1. CsAgZrF6 (P312), neutral Ar interstitial, 27-atom cell, from the pure elements: MS-B86bl (remark: doubtful: it includes the strain energy of another functional's geometry) ΔEf 0.77 eV
2. Yb₃Pd₄ (R3̄, No. 148), neutral Pd monovacancy (V_Pd) (site 1 of 3), Pd-rich case, periodic cell with 28 atoms: r2SCAN+D3(BJ)-ATM ΔEf 1.29 eV
3. La₂ZrPd₉ (P4/mmm, No. 123), neutral Zr on the La site (Zr_La), 24-atom supercell, referenced to the pure elements: r2SCAN ΔEf 0.11 eV
4. V₅GaGe₂ (C2/c, No. 15), neutral Ge on the vanadium site (Ge_V) (6-fold site), 32-atom supercell, referenced to the pure elements: HSE06 (remark: doubtful: it includes the strain energy of another functional's geometry) ΔEf 1.80 eV
5. PtCu3 (C2/m), neutral Cu vacancy (site 3 of 3), 32-atom cell, Cu-rich: r2SCAN ΔEf 1.36 eV
6. SnGe3Si12 (Cm), neutral Si vacancy (site 3 of 12), 48-atom cell, from the pure elements: PET-OMat-S (machine-learned potential) ΔEf 3.28 eV
7. CaInO2Cl (C2/m), neutral O vacancy (next to 1 Ca and 3 In), 30-atom cell, from the pure elements: PBEsol ΔEf 3.97 eV
8. Au₃TaSe₄ (P4̄3m, No. 215), neutral Se on the Au site (Se_Au), 32-atom supercell, referenced to the pure elements: PET-OMat-S (machine-learned potential) ΔEf 2.44 eV
9. CdZnGeO₄ (Cm, No. 8), neutral O monovacancy (V_O) (site 2 of 8), 28-atom supercell, referenced to the pure elements: HSE06 (remark: doubtful: it includes the strain energy of another functional's geometry) ΔEf 3.17 eV
10. ZrTiN₂ (I4₁/amd, No. 141), neutral Ti on the Zr site (Ti_Zr), 32-atom supercell, referenced to the pure elements: r2SCAN ΔEf 0.01 eV
11. NaMnBi (P4/nmm, No. 129), neutral H interstitial (Hᵢ), 24-atom supercell, referenced to the pure elements: r2SCAN (remark: doubtful: it includes the strain energy of another functional's geometry) ΔEf 0.88 eV
12. Sc₂NiAl₈ (P4/mmm, No. 123), neutral Ni on the Al site (Ni_Al) (site 3 of 3), 44-atom supercell, referenced to the pure elements: r2SCAN ΔEf 0.04 eV